Computed values

With RPBE//rev-vdW-DF2, we obtain for the reaction CH2CO* + O* → CHCO* + OH* on Rh(111) (remark: not checked against measurements) a ΔrE for separately adsorbed species of 0.04 eV. Calculations on the reaction MoCp(CO)2(NO)* → MoCp(CO)2* + NO* on Mo(111) with RPBE//rev-vdW-DF2 (remark: this method puts whole depositions too far uphill) yield a ΔrE for separately adsorbed species of -0.01 eV. Calculations on the reaction BH2OC(CH3)(CHC(CH3)(O))* → BHOC(CH3)(CHC(CH3)(O))* + H* on Ru(10-11) with r²SCAN+rVV10//rev-vdW-DF2 (remark: not checked against measurements) yield a ΔrE for separately adsorbed species of -0.48 eV. Calculations on the reaction [C2H3O2]* + Hf(MeCp)2Me(OMe) → Me* + [C2H3O2]Hf(MeCp)2(OMe) (Hf(MeCp)2Me(OMe) = methoxo(methyl)bis(methylcyclopentadienyl)hafnium) at a full inhibitor layer of acetic acid (bound by AcOH + OH* → C2H3O2* + H2O; 3.4 per nm²), less one molecule per cell, on non-crystalline SiO₂ with 4.1 surface OH groups per square nanometer (1.45 nm² supercell) with rev-vdW-DF2//r²SCAN+rVV10 (remark: not checked against measurements; one patch of a glass that a learned potential made; the slab has a lower form) yield a ΔE_rxn (separated reactants → adsorbed products) of -1.41 eV. Calculations on the reaction Hf(MeCp)2Me2 → HfC13H15* + H* + H* + CH3* (in which further bonds part too; Hf(MeCp)2Me2 = dimethylbis(methylcyclopentadienyl)hafnium) on clean (110) facet of W (1.13 nm² supercell) with optB88-vdW//r²SCAN+rVV10 (remark: not checked against measurements; other bonds change too) yield an energy of the adsorbed products relative to the separated reactants, with surface annealing of -4.12 eV. Calculations on the surface step Ta(CH₃)₄Cl* + H* ⟶ Ta(CH₃)₃Cl* + CH₄* on Al₃Ta(110) terminated by Al with r²SCAN+rVV10//rev-vdW-DF2 (remark: this method puts whole depositions too far uphill) yield a ΔrE for separately adsorbed species of -1.38 eV. With r²SCAN+rVV10//rev-vdW-DF2, we obtain for the reaction Ir(CH2CHCH2)2* + O* → Ir(CH2CHCH2)* + CH2CH(CH2)O* on Ir(211) (remark: this method puts whole depositions too far uphill) a ΔrE for separately adsorbed species of 0.84 eV. With RPBE//rev-vdW-DF2, we obtain for the reaction CH3C(N)N* → CH3CN* + N* on Co(0001) (remark: not checked against measurements) a ΔrE for separately adsorbed species of -0.22 eV. Calculations on the surface reaction Ti(NH₃)Cl₂_ads → Ti(NH₃)Cl_ads + Cl_ads on TiN(100), N/Ti termination with optB88-vdW//rev-vdW-DF2 (remark: this method puts whole depositions too far uphill) yield a ΔrE for separately adsorbed species of 1.15 eV. Calculations on the reaction O-H* + HfCl4 → O-HfCl3* + HCl on hydroxylated (-111) surface of monoclinic HfO₂ with terminal and bridging OH coverages of 2.3 and 2.3 nm⁻², respectively (1.31 nm² supercell) with rev-vdW-DF2//r²SCAN+rVV10 (remark: not checked against measurements) yield a ΔE_rxn (separated reactants → adsorbed products) of -1.97 eV, an overall reaction energy, separated reactants to separated products of -1.37 eV and an energy cost of desorbing the volatile by-product of 0.61 eV. Calculations on the reaction NH2NH* → NH2N* + H* on Ni(111) with optB88-vdW//rev-vdW-DF2 (remark: not checked against measurements) yield a ΔrE for separately adsorbed species of -0.15 eV. Calculations on the elementary step RuCl(CO)* → RuCl* + CO* over the Al termination of RuAl(100) in the presence of preadsorbed carbon (5.6 atoms/nm²) (surface cell area 1.07 nm²) with r²SCAN+rVV10//rev-vdW-DF2 (remark: this method puts whole depositions too far uphill; the surface itself rearranges; the layer rearranges into a higher form than its reference, and a lower one may exist) yield a ΔrE for separately adsorbed species of 0.16 eV. Calculations on the reaction Al-O + NH3 → Al-NH2 + H-O of one molecule with one Al-O bond in Al₂O₃ (amorphous) (mean from a sample of 3 typical bonds) with rev-vdW-DF2 on r²SCAN+rVV10 geometries (remark: the same calculation in r2SCAN+rVV10 missed its lab check on reaction energies; a learned potential made the glass; the search is unsure in glasses with a metal; at some sites the attacked bond doesn't fully break) yield an E(product) − E(empty glass) − E(free molecule) of 2.28 eV. With rev-vdW-DF2//r²SCAN+rVV10, we obtain for the reaction In(CH3)3(g) + NH2* → NH(In(CH3)2)* + CH4(g) (exchange with a surface group; the two bonds swap partners) at a surface Al atom on otherwise uncovered (10-10) surface of AlN (with an H-terminated N neighbour, 1.23 nm² supercell) (remark: not checked against measurements; other bonds change too; the reference surface relaxed to a lower form; the surface rearranged as it relaxed) a reaction energy ΔE, separated reactants → separated products of -1.48 eV, a pre-desorption reaction energy, from separated reactants to adsorbed products of -1.71 eV and an energy needed to release the adsorbed product into the gas phase of 0.22 eV. With rev-vdW-DF2//r²SCAN+rVV10, we obtain for the reaction [C11H19O2]* + HfCp(NMe2)3 → NMe2* + [C11H19O2]Hf(C5H5)(NMe2)2* (HfCp(NMe2)3 = (cyclopentadienyl)tris(dimethylamido)hafnium) at a full inhibitor layer of 2,2,6,6-tetramethyl-3,5-heptanedione (enol) (bound by Hthd → C11H19O2* + ½ H2; 1.3 per nm²) on clean (111) facet of Cu (1.48 nm² supercell) (remark: not checked against measurements; a product has no bond to the surface, and might desorb) a ΔE_rxn (separated reactants → adsorbed products) of -1.65 eV. Calculations on the elementary step SiI₂N(CH₃)₂* → SiIN(CH₃)₂* + I* on Si-terminated MoSi₂(10-11) (hexagonal phase) with optB88-vdW//rev-vdW-DF2 (remark: not checked against measurements; the surface itself rearranges) yield a ΔrE for separately adsorbed species of -0.84 eV.